DFT results

crystal  symmetry  theory  square root of the per-axis mean-square displacement (MSD) of Y at 0 K [Å]  square root of the per-axis mean-square displacement (MSD) of In at 0 K [Å]  square root of the per-axis mean-square displacement (MSD) of Se at 0 K [Å]
YInSe3  P3m1  r2SCAN+rVV10  0.042  0.042  0.045